Calculated properties

Q: What does DFT (PBE) give for ordered TaAs1.5P0.5 (C2/m, No. 12)?
A: The average distance d_avg from Ta to the 9 nearest atoms is 2.721 Å.